r²SCAN, from the optical spectrum gives Heusler Fe₂MnSi a free-carrier plasma energy of 3.12 eV.
r²SCAN, from the optical spectrum predicts that NbSi (Cmcm, No. 63) has a free-carrier plasma energy of 5.50 eV.
r²SCAN+rVV10, from the optical spectrum predicts that Zr₂ZnAl₃ (R3̄m, No. 166) has a free-carrier plasma energy of 2.83 eV.
r²SCAN, from the optical spectrum predicts that Pd₂AuHg (Fm3̄m, No. 225) has a free-carrier plasma energy of 5.82 eV.
r²SCAN, from the optical spectrum gives La₃Mg₄Si₄ (Immm, No. 71) a free-carrier plasma energy of 2.39 eV.
r²SCAN, from the optical spectrum predicts that Y₄InTe₃ (Cmmm, No. 65) has a free-carrier plasma energy of 3.39 eV.
PBEsol, from the optical spectrum predicts that NbVInC (P-3m1) (wavelength: 633, thickness: 10) has a free-carrier plasma energy of 3.37 eV.
r²SCAN, from the optical spectrum predicts that Bi₆TaO₁₂ (R3̄, No. 148) has a free-carrier plasma energy of 1.47 eV.
r²SCAN+rVV10, from the optical spectrum predicts that Na₈Cd (I4/mmm, No. 139) has a free-carrier plasma energy of 4.47 eV.
r²SCAN, from the optical spectrum gives rock-salt ScSe (Fm-3m) a free-carrier plasma energy of 6.01 eV.
r²SCAN, from the optical spectrum predicts that Hf₆NiAl₂ (P6̄2m, No. 189) has a free-carrier plasma energy of 3.86 eV.
r²SCAN+rVV10, from the optical spectrum gives TbCu₂In (Fm3̄m, No. 225) a free-carrier plasma energy of 4.95 eV.
r²SCAN, from the optical spectrum predicts that ThSi2-type YSi2 (I41/amd) has a free-carrier plasma energy of 5.68 eV.
r²SCAN, from the optical spectrum predicts that BaGaBi2 (C2/c) has a free-carrier plasma energy of 3.18 eV.
r²SCAN, from the optical spectrum predicts that Ti3AlO (Cmcm) has a free-carrier plasma energy of 3.07 eV.
r²SCAN, from the optical spectrum gives Ta₃In (Pm3̄n, No. 223) a free-carrier plasma energy of 4.52 eV.